DFT results

| Compound | Space group | System | Theory | Remark | Result | measured |
|---|---|---|---|---|---|---|
| TaWMo | - | (100) film, about 8 Å thick (on the ordered crystal's own axes), with Re for the outermost Mo | r2SCAN | - | DOS near E_F (about ±0.2 eV) 0.952 states/eV per atom | - |
| AuMg3 | - | (0001) slab, approximately 8 Å thick, with Al on the outermost Mg sites | r2SCAN | - | vacuum work function 4.26 eV | - |
| 3C-SiC | F-43m | neutral C-on-Si antisite, 54-atom cell, C-rich | PBE | - | formation enthalpy 3.11 eV | - |
| ordered Cs0.5Rb0.5TlBr0.5Cl2.5 | #44 | - | PW91 | doubtful: it includes the strain energy of another functional's geometry | formation enthalpy -1.33 eV per atom | - |
| BaS2Sn | - | (010) slab, around 12 Å in thickness | PBE | - | ionisation energy 3.71 eV | - |
| TiO2 | Pnma | (010) surface, 7.5 Å film | r2SCAN | - | CBM depth below vacuum 4.36 eV | TiO2 (phase not stated): electron affinity 4.1 eV (from conduction band minimum versus vacuum) |
| Al3BGa5N12Sc3 | #157 | - | PET-OMat-S (machine-learned potential) | - | V/N 11.6 Å3/atom | - |
| InBF4 (indium(I) tetrafluoroborate) | #62 | Vac_F (q = 0) (site 2 of 3), 24-atom supercell | r2SCAN | - | avg. 1NN radial relaxation around the defect (+ outward, − inward) -0.386 angstrom; displacement d_max of the most displaced host atom 0.776 angstrom | - |
| beta-gallium oxide | #12 | (100) surface plane, film thickness 18.2 Å | WC | - | calculated lowest direct bandgap 1.917 eV | bulk Ga2O3 (β, C2/m): smallest direct gap 4.9 eV (ARPES) |
| ordered CdSe0.75S0.25 | #215 | - | r2SCAN | - | V/N 28.1 Å3/atom | - |
| Ca4Al6O13 (tetracalcium trialuminate) | #217 | N_O (3-fold site), N doping level: 7.69% | PBEsol | - | a-axis length 8.803 angstrom; average distance from the dopant site to its 2 nearest neighbors 1.867 angstrom; relative variation of the volume per atom 0.302 % | - |
| CoNi2Si6 | Immm | neutral C interstitial, 36-atom cell | r2SCAN | - | DOS near E_F (about ±0.4 eV) 0.180 states/eV per atom | - |